First-principles data

At the PBE+D3(BJ) level, a neutral sulfur-on-selenium antisite defect (SSe) (site 4 of 5) in Ti2ZrSSe5 (P3m1, No. 156) (36-atom simulation cell) shows a mean radial displacement of the defect's first coordination shell (positive outward) of -0.041 angstrom and a largest host-atom relaxation distance of 0.041 angstrom. According to PBEsol, a neutral germanium vacancy (VGe) (next to 4 Ge) in PbSiGe2 (P3m1, No. 156) (32-atom simulation cell) has a mean radial displacement of the defect's first coordination shell (positive outward) of -0.357 angstrom and a largest host-atom relaxation distance of 0.441 angstrom. According to PBEsol, a neutral tungsten vacancy (VW) in ReO3-type tungstia (32-atom simulation cell) has a mean radial displacement of the defect's first coordination shell (positive outward) of 0.024 angstrom and a largest host-atom relaxation distance of 0.024 angstrom. At the r2SCAN level, a neutral O vacancy in SnO2 (P3221) (27-atom cell) shows a mean radial displacement of the defect's first coordination shell (positive outward) of -0.257 angstrom and a largest host-atom relaxation distance of 0.361 angstrom. At the PBE level, a neutral S vacancy (next to 5 Ga and 1 Sb) in Ga3SbS4 (I4/mmm) (32-atom cell) shows a mean radial displacement of the defect's first coordination shell (positive outward) of -0.595 angstrom and a largest host-atom relaxation distance of 2.663 angstrom. At the PBEsol level, a neutral Si vacancy (site 2 of 7) in Ge3Si7 (P1) (30-atom cell) shows a mean radial displacement of the defect's first coordination shell (positive outward) of -0.556 angstrom and a largest host-atom relaxation distance of 2.158 angstrom. At the r2SCAN level, a neutral silicon vacancy (VSi) in strontium metasilicate (Pm-3m, No. 221) (40-atom simulation cell) shows a mean radial displacement of the defect's first coordination shell (positive outward) of 0.197 angstrom and a largest host-atom relaxation distance of 0.197 angstrom. At the PBEsol level, a neutral arsenic-on-gallium antisite defect (AsGa) (site 3 of 5) in Ga5AlAs6 (P3m1, No. 156) (36-atom simulation cell) shows a mean radial displacement of the defect's first coordination shell (positive outward) of 0.125 angstrom and a largest host-atom relaxation distance of 0.157 angstrom. According to PBE, a neutral cadmium vacancy (VCd) in spinel cadmium aluminum oxide (Fd-3m, No. 227) (28-atom simulation cell) has a mean radial displacement of the defect's first coordination shell (positive outward) of 0.034 angstrom and a largest host-atom relaxation distance of 0.072 angstrom. According to PBE+D3(BJ), a neutral W vacancy in TaWS2Se2 (P3m1) (24-atom cell) has a mean radial displacement of the defect's first coordination shell (positive outward) of 0.014 angstrom and a largest host-atom relaxation distance of 0.114 angstrom. According to PBE+D3(BJ), a neutral molybdenum vacancy (Vac(Mo)) (site 2 of 2) in WMo2VS8 (Pmm2, No. 25) (24-atom simulation cell) has a mean radial displacement of the defect's first coordination shell (positive outward) of 0.000 angstrom and a largest host-atom relaxation distance of 0.038 angstrom. At the r2SCAN level, a neutral Se vacancy (6-fold site) in LiAsSe2 (C2/m) (32-atom cell) shows a mean radial displacement of the defect's first coordination shell (positive outward) of -0.059 angstrom and a largest host-atom relaxation distance of 0.432 angstrom. According to PBEsol, a neutral lithium vacancy (Vac(Li)) (site 2 of 2) in Li3Co2VO6 (C2/m, No. 12) (24-atom simulation cell) has a mean radial displacement of the defect's first coordination shell (positive outward) of 0.041 angstrom and a largest host-atom relaxation distance of 0.093 angstrom. At the r2SCAN level, a neutral zirconium-on-titanium antisite defect (ZrTi) in HfZr2TiN4 (R3m, No. 160) (32-atom simulation cell) shows a mean radial displacement of the defect's first coordination shell (positive outward) of 0.050 angstrom and a largest host-atom relaxation distance of 0.056 angstrom. According to r2SCAN, a neutral scandium vacancy (VSc) in Y2ScAlO6 (R-3, No. 148) (40-atom simulation cell) has a mean radial displacement of the defect's first coordination shell (positive outward) of 0.128 angstrom and a largest host-atom relaxation distance of 0.404 angstrom. According to PBEsol, a neutral sulfur vacancy (VS) (site 2 of 5) in Cu6SeS5 (P3m1, No. 156) (36-atom simulation cell) has a mean radial displacement of the defect's first coordination shell (positive outward) of -0.561 angstrom and a largest host-atom relaxation distance of 1.766 angstrom. At the PBEsol level, a neutral silicon vacancy (VSi) (site 5 of 5) in ordered Ge0.5Si2.5N4 (Pm, No. 6) (28-atom simulation cell) shows a mean radial displacement of the defect's first coordination shell (positive outward) of 0.154 angstrom and a largest host-atom relaxation distance of 0.185 angstrom. According to PBE+D3(BJ), a neutral selenium vacancy (VSe) (site 1 of 3) in diarsenic triselenide (C2/m, No. 12) (30-atom simulation cell) has a mean radial displacement of the defect's first coordination shell (positive outward) of -0.160 angstrom and a largest host-atom relaxation distance of 0.658 angstrom. At the r2SCAN level, a neutral nitrogen vacancy (VN) in TiHf2C2N (I4mm, No. 107) (30-atom simulation cell) shows a mean radial displacement of the defect's first coordination shell (positive outward) of 0.075 angstrom and a largest host-atom relaxation distance of 0.089 angstrom. At the PBEsol level, a neutral aluminum vacancy (VAl) (site 2 of 2) in Al2B3N5 (Cm, No. 8) (30-atom simulation cell) shows a mean radial displacement of the defect's first coordination shell (positive outward) of 0.041 angstrom and a largest host-atom relaxation distance of 0.187 angstrom. According to PBE, a neutral zirconium vacancy (VZr) in C14 Laves phase ZrRe2 (36-atom simulation cell) has a mean radial displacement of the defect's first coordination shell (positive outward) of -0.042 angstrom and a largest host-atom relaxation distance of 0.179 angstrom. At the PBE level, a neutral chromium vacancy (VCr) in O3-potassium chromium disulfide (28-atom simulation cell) shows a mean radial displacement of the defect's first coordination shell (positive outward) of 0.267 angstrom and a largest host-atom relaxation distance of 0.289 angstrom. According to PBE, a neutral tin-on-calcium antisite defect (SnCa) in CaLaSn (P63/mmc, No. 194) (36-atom simulation cell) has a mean radial displacement of the defect's first coordination shell (positive outward) of -0.125 angstrom and a largest host-atom relaxation distance of 0.332 angstrom. At the PBEsol level, a neutral sulfur vacancy (VS) (site 1 of 6) in Cd2HgS3 (P3m1, No. 156) (36-atom simulation cell) shows a mean radial displacement of the defect's first coordination shell (positive outward) of -0.131 angstrom and a largest host-atom relaxation distance of 0.979 angstrom. At the PBEsol level, a neutral nitrogen vacancy (VN) (next to 3 Al and 1 In) in ordered In0.5Al0.5N (P3m1, No. 156) (36-atom simulation cell) shows a mean radial displacement of the defect's first coordination shell (positive outward) of 0.081 angstrom and a largest host-atom relaxation distance of 0.345 angstrom. At the PBEsol level, a neutral cadmium-on-tellurium antisite defect (CdTe) in cadmium(II) telluride (P3m1, No. 156) (36-atom simulation cell) shows a mean radial displacement of the defect's first coordination shell (positive outward) of 0.037 angstrom and a largest host-atom relaxation distance of 0.173 angstrom. According to PBEsol, a neutral platinum vacancy (VPt) in PtCoFe6 (R-3m, No. 166) (32-atom simulation cell) has a mean radial displacement of the defect's first coordination shell (positive outward) of -0.072 angstrom and a largest host-atom relaxation distance of 0.157 angstrom. According to PBE, a neutral Se vacancy (2-fold site) in CsFeSe2 (Immm) (32-atom cell) has a mean radial displacement of the defect's first coordination shell (positive outward) of 0.335 angstrom and a largest host-atom relaxation distance of 0.453 angstrom. At the PBEsol level, a neutral phosphorus-on-arsenic antisite defect (PAs) (site 3 of 3) in Ga8PAs6Sb (Pmm2, No. 25) (32-atom simulation cell) shows a mean radial displacement of the defect's first coordination shell (positive outward) of -0.071 angstrom and a largest host-atom relaxation distance of 0.072 angstrom. At the PBEsol level, a neutral Fe vacancy (next to 2 Fe and 6 Mn) in Mn3Fe5 (Im-3m) (32-atom cell) shows a mean radial displacement of the defect's first coordination shell (positive outward) of -0.069 angstrom and a largest host-atom relaxation distance of 0.071 angstrom. According to rev-vdW-DF2, a neutral germanium-on-scandium antisite defect (GeSc) in Sc2Ge2Te5 (P-3m1, No. 164) (36-atom simulation cell) has a mean radial displacement of the defect's first coordination shell (positive outward) of 0.029 angstrom and a largest host-atom relaxation distance of 0.280 angstrom. According to r2SCAN, a neutral manganese vacancy (VMn) in LiMn2InTe4 (I-42m, No. 121) (32-atom simulation cell) has a mean radial displacement of the defect's first coordination shell (positive outward) of -0.061 angstrom and a largest host-atom relaxation distance of 0.115 angstrom.